At the DFT (r2SCAN) level, a neutral vacancy on the Al sublattice in InGaAl2N4 in I-42m (calculated in a cell of 32 atoms) shows a mean outward shift of the defect site's first shell of neighbours of 0.397 Å and a largest shift of a host atom of 0.398 Å.
At the hybrid DFT (HSE06) level, substitutional Ta on the Zr site (site 1 of 4) in ordered Zr0.625Ti0.375N in Cmm2 (1 out of 10) shows a density of states within about 0.4 eV of the Fermi level of 0.307 states/eV per atom.
According to DFT (r2SCAN), substitutional Bi on the Al site (site 1 of 7) in MoAl4 in Cm (2.08% Bi substitution) has a lattice constant a of 5.265 Å, a lattice constant b of 17.77 Å, a lattice constant c of 5.215 Å, a mean distance from the doped site to its 13 nearest neighbours of 2.996 Å and a change in volume per atom of 1.170 %.
At the optB88-vdW level, neutral antisite Sn on the Se sublattice (site 4 of 4) in Pb5Sn2Se7 in Immm (calculated in a cell of 28 atoms) shows a theoretical gap between filled and empty levels of 0.000 eV.